MgMnCu<sub>4</sub>Ga<sub>2</sub> (space group P4/mmm, No. 123); DFT (r2SCAN); incompressibility 113 GPa
Ti<sub>2</sub>TaGe<sub>2</sub> (space group P4/mbm, No. 127); DFT (r2SCAN); incompressibility 163 GPa